Simulation summary

LAK on r2SCAN geometries gives a Ga atom (bonded to 4 O at 1.84 to 1.87 Å) (the higher in coupling of 2 such) in a-InGaZnO₄ (cooling rate 270 K/ps) (pristine, quenched model 2) (remark: such values missed their lab check; a learned potential made the glass) a ⁷¹Ga quadrupolar coupling constant C_Q of 8.3 MHz.
LAK on r2SCAN geometries gives a Ga atom (bonded to 4 O; 2.36 Å from the defect) at interstitial H (charge -1; as a hydroxyl; nearest metals Ga at 2.4 Å, Ga at 2.5 Å, Ga at 2.5 Å, Ga at 2.6 Å and Ga at 2.9 Å) in amorphous Ga2O3 (remark: such values missed their lab check; a learned potential made the glass; metals trap two of the electrons, and in HSE06 such forms are almost never as stable as charge +1) a ⁷¹Ga quadrupolar coupling constant C_Q of -12.2 MHz.
LAK on r2SCAN geometries gives a Ga atom (bonded to 5 O at 1.88 to 2.09 Å) in amorphous oxide of Ga and Zn in the atomic ratio 1:1 (pristine, quenched model 1) (remark: such values missed their lab check; a learned potential made the glass) a ⁷¹Ga quadrupolar coupling constant C_Q of -22.8 MHz.
DFT (r2SCAN) predicts that a Ga atom (bonded to 4 O; 3.48 Å from the defect) at an O vacancy holding one H (charge -1; as H on metal; the missing O was bonded to 1 In and 2 Ga; nearest metals Ga at 1.8 Å, In at 2.0 Å, Ga at 2.7 Å, Ga at 3.0 Å and Ga at 3.5 Å) in amorphous oxide of In and Ga in the atomic ratio 3:1 (remark: such values missed their lab check; a learned potential made the glass; it may ionize in a larger cell; metals trap two of the electrons, and in HSE06 such forms are almost never as stable as charge +1) has a ⁷¹Ga quadrupolar coupling constant C_Q of -14.6 MHz and an asymmetry parameter η of the electric field gradient tensor of 0.63.
LAK on r2SCAN geometries gives a Ga atom (bonded to 4 O at 1.79 to 1.93 Å) in amorphous phase of In-Ga-Zn-O with 1:3:6 cation stoichiometry (pristine, quenched model 2) (remark: such values missed their lab check; a learned potential made the glass; the sign means little, as η is near 1) a ⁷¹Ga quadrupolar coupling constant C_Q of 25.7 MHz.
HSE06 on r2SCAN geometries predicts that a Ga atom (bonded to 5 O; 3.82 Å from the defect) at interstitial H (charge +1; as a hydroxyl; nearest metals Ga at 2.4 Å, Ga at 2.4 Å, Ga at 2.7 Å, Ga at 2.8 Å and Ga at 3.2 Å) in amorphous phase of In-Ga-Zn-O with 1:2:1 cation stoichiometry (remark: such values missed their lab check; a learned potential made the glass; includes a lasting rearrangement of the glass) has a ⁷¹Ga quadrupolar coupling constant C_Q of 17.1 MHz.
HSE06 on r2SCAN geometries predicts that a Ga atom (bonded to 4 O; 2.78 Å from the defect) at an O vacancy (charge +2; the missing O was bonded to 1 Ga and 2 Zn; nearest metals Zn at 2.4 Å, Zn at 2.6 Å, Ga at 2.8 Å, Ga at 3.4 Å and Ga at 3.4 Å) in amorphous phase of In-Ga-Zn-O with 1:3:2 cation stoichiometry (remark: such values missed their lab check; a learned potential made the glass) has a ⁷¹Ga quadrupolar coupling constant C_Q of 33.7 MHz.
DFT (r2SCAN) predicts that a Ga atom (bonded to 4 O; 3.28 Å from the defect) at an O vacancy holding two H (charge 0; as two H on metals; the missing O was bonded to 2 In and 1 Zn; nearest metals In at 2.0 Å, Zn at 2.3 Å, In at 2.4 Å, Ga at 2.8 Å and Ga at 3.4 Å) in amorphous phase of In-Ga-Zn-O with 3:2:1 cation stoichiometry (remark: such values missed their lab check; a learned potential made the glass; the sign means little, as η is near 1) has a ⁷¹Ga quadrupolar coupling constant C_Q of 10.3 MHz and an asymmetry parameter η of the electric field gradient tensor of 0.96.
HSE06 on r2SCAN geometries gives a Ga atom (bonded to 4 O; 2.62 Å from the defect) at interstitial H (charge +1; as a hydroxyl; nearest metals Zn at 2.4 Å, Zn at 2.5 Å, In at 2.5 Å, Zn at 2.5 Å and Ga at 2.6 Å) in amorphous phase of In-Ga-Zn-O with 5:1:6 cation stoichiometry (remark: such values missed their lab check; a learned potential made the glass) a ⁷¹Ga quadrupolar coupling constant C_Q of 16.8 MHz.
HSE06 on r2SCAN geometries predicts that a Ga atom (bonded to 6 O; 3.73 Å from the defect) at an O vacancy holding one H (charge +1; as H on metal; the missing O was bonded to 1 In, 1 Ga and 2 Zn; nearest metals Zn at 1.9 Å, Zn at 1.9 Å, In at 2.3 Å, Ga at 2.9 Å and Ga at 3.6 Å) in amorphous phase of In-Ga-Zn-O with 1:1:2 cation stoichiometry (remark: such values missed their lab check; a learned potential made the glass) has a ⁷¹Ga quadrupolar coupling constant C_Q of 14.4 MHz.
LAK on r2SCAN geometries predicts that a Ga atom (bonded to 5 O; 3.65 Å from the defect) at an O vacancy holding two H (charge +2; as one H on metal and a hydroxyl; the missing O was bonded to 1 In, 1 Ga and 2 Zn; nearest metals Zn at 1.8 Å, Zn at 2.0 Å, Ga at 2.2 Å, In at 2.9 Å and Zn at 3.3 Å) in amorphous phase of In-Ga-Zn-O with 2:1:2 cation stoichiometry (remark: such values missed their lab check; a learned potential made the glass) has a ⁷¹Ga quadrupolar coupling constant C_Q of -15.5 MHz.
r2SCAN with semicore states predicts that a Ga atom (bonded to 4 O at 1.83 to 1.86 Å) in amorphous phase of In-Ga-Zn-O with 3:1:2 cation stoichiometry (pristine, quenched model 1) (remark: such values missed their lab check; a learned potential made the glass) has a ⁷¹Ga quadrupolar coupling constant C_Q of -12.3 MHz.
DFT (r2SCAN) predicts that a Ga atom (bonded to 4 O; to 5 O without the defect; 2.01 Å from the defect) at an O vacancy (charge 0; the missing O was bonded to 1 In, 1 Ga and 1 Zn; nearest metals In at 1.9 Å, Zn at 2.0 Å, Ga at 2.0 Å, Zn at 3.2 Å and Zn at 3.3 Å) in amorphous phase of In-Ga-Zn-O with 1:1:4 cation stoichiometry (remark: such values missed their lab check; a learned potential made the glass; it may ionize in a larger cell) has a ⁷¹Ga quadrupolar coupling constant C_Q of -12.0 MHz and an asymmetry parameter η of the electric field gradient tensor of 0.28.
DFT (r2SCAN) predicts that a Ga atom (bonded to 5 O; 2.51 Å from the defect) at an O vacancy holding one H (charge +1; as H on metal; the missing O was bonded to 1 In, 1 Ga and 1 Zn; nearest metals Zn at 1.7 Å, In at 2.1 Å, Ga at 2.5 Å, Ga at 3.0 Å and Zn at 3.6 Å) in amorphous In-Ga-Zn oxide (In:Ga:Zn = 2:1:1) (remark: such values missed their lab check; a learned potential made the glass; includes a lasting rearrangement of the glass) has a ⁷¹Ga quadrupolar coupling constant C_Q of 11.6 MHz and an asymmetry parameter η of the electric field gradient tensor of 0.87.
r2SCAN with semicore states predicts that a Ga atom (bonded to 5 O at 1.90 to 2.00 Å) in amorphous phase of In-Ga-Zn-O with 4:1:1 cation stoichiometry (pristine, quenched model 3) (remark: such values missed their lab check; a learned potential made the glass) has a ⁷¹Ga quadrupolar coupling constant C_Q of 12.3 MHz.
HSE06 on r2SCAN geometries gives a Ga atom (bonded to 5 O; 3.78 Å from the defect) at interstitial H (charge -1; as a hydroxyl; nearest metals Ga at 2.4 Å, Ga at 2.5 Å, In at 2.6 Å, Ga at 2.7 Å and In at 2.9 Å) in amorphous In-Ga-Zn oxide (In:Ga:Zn = 1:4:1) (remark: such values missed their lab check; a learned potential made the glass; metals trap two of the electrons, and in HSE06 such forms are almost never as stable as charge +1; includes a lasting rearrangement of the glass) a ⁷¹Ga quadrupolar coupling constant C_Q of 19.2 MHz.
HSE06 on r2SCAN geometries gives a Ga atom (bonded to 4 O; 3.68 Å from the defect) at an O vacancy (charge 0; the missing O was bonded to 2 In and 2 Ga; nearest metals Ga at 1.5 Å, In at 1.9 Å, In at 2.3 Å, Ga at 2.5 Å and Ga at 3.4 Å) in amorphous oxide of In and Ga in the atomic ratio 1:2 (remark: such values missed their lab check; a learned potential made the glass) a ⁷¹Ga quadrupolar coupling constant C_Q of 18.5 MHz.
HSE06 on r2SCAN geometries predicts that a Ga atom (bonded to 4 O; 3.74 Å from the defect) at an O vacancy holding one H (charge +1; as H on metal; the missing O was bonded to 4 In; nearest metals In at 2.2 Å, In at 2.3 Å, In at 2.4 Å, In at 2.5 Å and In at 3.7 Å) in amorphous oxide of In and Ga in the atomic ratio 1:1 (remark: such values missed their lab check; a learned potential made the glass) has a ⁷¹Ga quadrupolar coupling constant C_Q of -9.7 MHz.
LAK on r2SCAN geometries gives a Ga atom (bonded to 5 O; 3.80 Å from the defect) at an O vacancy holding two H (charge +2; as one H on metal and a hydroxyl; the missing O was bonded to 2 Ga and 1 Zn; nearest metals Ga at 1.8 Å, Ga at 1.9 Å, Zn at 2.3 Å, Zn at 2.7 Å and Zn at 3.6 Å) in amorphous oxide of Ga and Zn in the atomic ratio 1:2 (remark: such values missed their lab check; a learned potential made the glass) a ⁷¹Ga quadrupolar coupling constant C_Q of 36.0 MHz.
DFT (r2SCAN) predicts that a Ga atom (bonded to 4 O at 1.81 to 1.97 Å) in amorphous phase of In-Ga-Zn-O with 4:2:3 cation stoichiometry (pristine, quenched model 5) (remark: such values missed their lab check; a learned potential made the glass) has a ⁷¹Ga quadrupolar coupling constant C_Q of 17.3 MHz and an asymmetry parameter η of the electric field gradient tensor of 0.30.